Within DFT-r2SCAN, trigonal AcAlRuO6 [P-31c, No. 163] is found to have a Curie Weiss temperature of -20 K. cubic Mg3GeN [Pm-3m, No. 221] was studied in DFT-r2SCAN, where its wavelength (dip in reflectance) equals 520 nm and its reflectance (dip in reflectance) equals 10 %.